DFT results

| Crystal | Symmetry | Functional | Result |
|---|---|---|---|
| HfP2 | P4/nmm | r2SCAN | states at Fermi level with spin-orbit coupling 0.34 per eV per atom; cohesive energy with spin-orbit coupling 5.24 eV/atom |
| WPt6Au | P4/mmm | r2SCAN | states at Fermi level with spin-orbit coupling 0.63 per eV per atom |
| Sc3HfIn4 | Pmma | r2SCAN | states at Fermi level with spin-orbit coupling 0.50 per eV per atom |
| NiAu7 | Fm-3m | r2SCAN | states at Fermi level with spin-orbit coupling 0.38 per eV per atom |
| platinum ditelluride | Pnma | r2SCAN+rVV10 | states at Fermi level with spin-orbit coupling 0.38 per eV per atom |
| Ba2Pt5Ag5 | Pmmm | r2SCAN | states at Fermi level with spin-orbit coupling 0.32 per eV per atom |
| YAu2Zn4 | P4_2/mnm | r2SCAN | states at Fermi level with spin-orbit coupling 0.32 per eV per atom |
| Sr2PtAu | Amm2 | r2SCAN | states at Fermi level with spin-orbit coupling 0.40 per eV per atom |
| LaYbZn2 | Fm-3m | r2SCAN | states at Fermi level with spin-orbit coupling 1.27 per eV per atom |
| Mg4SnBi | C2/m | r2SCAN | states at Fermi level with spin-orbit coupling 0.37 per eV per atom |
| BaAu11Ga | C2/m | r2SCAN | states at Fermi level with spin-orbit coupling 0.27 per eV per atom |
| Sc12Pd6Bi | Im-3 | r2SCAN | states at Fermi level with spin-orbit coupling 0.51 per eV per atom |
| Ti4C2SbAs | P-6m2 | r2SCAN | states at Fermi level with spin-orbit coupling 0.55 per eV per atom |
| Ti6BiSb | Amm2 | r2SCAN | states at Fermi level with spin-orbit coupling 0.66 per eV per atom |
| YHfCu10 | Pmmm | r2SCAN | states at Fermi level with spin-orbit coupling 0.62 per eV per atom; cohesive energy with spin-orbit coupling 4.20 eV/atom |
| Ag3RuI2Cl6 | C2/m | r2SCAN+rVV10 | states at Fermi level with spin-orbit coupling 0.46 per eV per atom |